According to PBEsol on r2SCAN+rVV10 geometries, perovskite SrTiO3 with 2 Er for Ti and 1 O vacancy in 8 formula units (lowest arrangement found, stress-free, space group P1, pseudocubic axes a ≤ b ≤ c) (remark: not checked against measurements) has an average Born effective charge of Sr along the a axis of 2.47 e, an average Sr Born charge Z* parallel to b of 2.56 e, an average Born effective charge of Sr along the c axis of 2.57 e, an average Born effective charge of Ti along the a axis of 5.59 e, an average Ti Born charge Z* parallel to b of 5.79 e and an average Born effective charge of Ti along the c axis of 4.94 e.
At the HSEsol level, Cl_O–Al_Zr in monoclinic zirconium dioxide (most stable geometry for each charge state) (remark: not checked against measurements) shows a lowest principal elastic dipole moment at charge 0 (positive sign: defect expands the lattice) of -5.9 eV, an intermediate principal elastic dipole component, charge 0 (sign convention: positive = expansive) of 6.2 eV and a largest principal value of the elastic dipole tensor in charge state 0 (positive for lattice expansion) of 13.7 eV.
According to harmonic transition-state theory on RPBE//rev-vdW-DF2, the reaction SiH3N(CH3)2* → SiH2N(CH3)2* + H* on Si-terminated CoSi2(111) precovered with 3.4 (EtCp) per nm² (slab cell with a surface area of 1.49 nm²) (remark: the layer has a lower arrangement that the search missed; the barrier may be too high, as the path starts above the reactants' lowest state; may be too fast, as any rise to the separated fragments isn't counted) has a log10 of the reactive sticking coefficient at 300 °C, neglecting site blocking by the layer of -35.4.
At the r2SCAN meta-GGA level, vacancy-mediated Ni diffusion in RuTi in Pm-3m, no. 221 (replacing titanium, with a titanium-site vacancy as its partner) (remark: not checked against measurements) shows an E_b(solute–vacancy), with E_b > 0 for attraction of -0.17 eV.
According to r2SCAN ΔSCF, an O atom (neighbours Zn at 1.95 Å (which has 5 O), Zn at 1.99 Å (4 O), Zn at 2.02 Å (4 O), In at 2.08 Å (4 O); 2.54 Å from the defect) at interstitial H (charge -1; as H on metal; nearest metals Zn at 1.7 Å, In at 1.9 Å, In at 2.8 Å, Zn at 2.8 Å and Zn at 2.9 Å) in non-crystalline In-Zn oxide of metal composition In:Zn = 1:5 (remark: not checked against measurements; a learned potential made the glass; usually not the lowest form at this charge; without the cell's charged background, about 0.2 eV higher per unit of positive charge) has a core-electron binding energy shift ΔCEBE of O 1s from the O mean in the defect-free film of -0.32 eV.
According to rev-vdW-DF2, loss of one H atom from adsorbed CHC to the surface, forming C2* and H*, on Al-terminated NiAl(100) (remark: not checked against measurements) has an energy change of the surface reaction, each species adsorbed on its own of 0.21 eV.
At the PW6B95-D3(BJ)//ωB97X-D3(BJ) level, the product complex of the gas-phase protolysis Rh(CH2CHCHCH2)Cp + PH3 → Rh(CH2CHCHCH2)(PH2) + CpH (singlet state) (remark: not checked against measurements) shows a relative enthalpy ΔH at 298 K (isolated reactants taken as zero) of 35.4 kJ mol⁻¹.
According to HSE06 on r2SCAN geometries, an O atom (bonded to 3 In and 1 Ga; 3.13 Å from the defect) at interstitial H (charge +1; as a hydroxyl; nearest metals Zn at 2.4 Å, In at 2.6 Å, In at 2.7 Å, In at 2.8 Å and In at 3.4 Å) in amorphous 3:1:1 indium-gallium-zinc oxide (remark: such values missed their lab check; a learned potential made the glass) has a ¹⁷O QCC (C_Q) of 3.44 MHz.
According to r2SCAN meta-GGA, Bi on Os's site at the I2 stacking fault on (0001) in osmium in P6_3/mmc, no. 194 (remark: not checked against measurements; the reference site may not be converged) has an E_seg at the site nearest the fault plane, negative for binding of -1.355 eV.
At the PBEsol on r2SCAN geometries level, interstitial Mo in NbB2 in P6/mmm (remark: not checked against measurements; it pushes an atom of B off its site) shows a Mo defect formation energy (reference: elemental bulk Mo) of 9.88 eV.
According to optB88-vdW//rev-vdW-DF2, the reaction H2O* → OH* + H* on Ir(211) precovered with 1.6 hfac per nm² (1.82 nm² cell, hfac: hexafluoroacetylacetonate) (remark: the same calculation in rev-vdW-DF2 missed its lab check on clean surfaces' barriers; the clean surface's cell may differ in width) has a difference in gas-referenced transition-state energy between the covered and clean surfaces (covered − clean) of -0.06 eV.
At the PBEsol on HSE06 geometries level, Na_Zn–Cu_Zn in B4 zinc oxide (charge -1, spin 1/2, about Cs symmetry, nucleus: O with 4 Zn at 1.97 to 1.99 Å, 4.92 Å from the atom with the most spin, mean of 2 alike) shows an isotropic ¹⁷O hyperfine constant A_iso of -1.25 MHz, a ¹⁷O dipolar hyperfine coupling T (A∥ = a_iso + 2T) of -0.90 MHz, an oxygen-17 quadrupole coupling constant (QCC) of 0.13 MHz and a spin density integrated over the atom's Voronoi cell of 0.005 electrons.